Computed values

ωB97M-V/SMD//B3LYP-D4 gives the H3PO4-promoted hydrolytic cleavage of the SiF2-NH bond (Si–N) in cyclic SiF2NH(SiH2NH)2 (a cluster model for silicon nitride) in water (3 further explicit waters, etchant at 1 mol/L, associative path) (remark: this method missed its lab check) an electronic energy of the seventh intermediate relative to the separated reactants (adduct) of -59.9 kJ/mol, an electronic energy of the seventh transition state relative to the separated reactants (Si-N breaks) of -41.9 kJ/mol and an electronic energy ΔE of the product complex referenced to the free reactants of -100.3 kJ/mol.